First-principles data

[DFT-LDA] Hf1 N3 Ru1 Zr1 [P3m1]: density of states within about 0.2 eV of the Fermi energy = 0.365 states/eV per atom
[r²SCAN+rVV10] Al4 Co1 Ir1 Ni2 [Pmmm]: density of states within about 0.2 eV of the Fermi energy = 0.444 states/eV per atom
[SCAN0] β-CsSiH₃: calculated band-gap energy = 3.57 eV
[PET-OMAD-S (machine-learned potential)] Pb1 Si7 [P3m1]: atomic volume = 22.0 Å³/atom
[DFT (PBEsol)] L10 MnPd [P4/mmm], -0.5% biaxial strain in the (001) plane: net magnetization = 0.00 Bohr magnetons per atom
[CAM-B3LYP] MgCd2Te3 [Cmc21]: calculated minimum direct band gap = 4.575 eV
[GFN1-xTB (tight binding)] 6H-SiC [P6₃mc], (112̄0) biaxial strain, ε = +2%: calculated band-gap energy = 2.14 eV; vs measured: unstrained SiC (6H, P63mc): band gap = 3.0 eV (298 K)
[GAM] ordered Cs₀.₅Li₀.₅I [P4/nmm], +1.5% uniaxial strain parallel to [001]: strain energy = 0.404 meV/atom, σ_uniaxial (tensile > 0) = 0.272 GPa